Simulation summary

When rhombohedral CrLaO3 (R-3c) is calculated with r²SCAN (remark: not the ground state), the max. atomic spin moment ms is 2.372 μ_B. In the lab, CrLaO3 (perovskite, Pnma) shows an ordered moment of 2.8 μB (for Cr).
When tetragonal CuIn2O4 (P4/ncc) (in the Bi2CuO4 lattice) is calculated with r2SCAN+D3(BJ)-ATM, the max. atomic spin moment ms is 0.631 μ_B.